Simulation summary

ordered LaIn₄.₅Ga₁.₅ [Cm, No. 8] by DFT-LDA (remark: doubtful: it includes the strain energy of another functional's geometry) -> mixing energy relative to LaIn₆ and LaGa₆ in the P4/nbm structure 6.079 meV atom⁻¹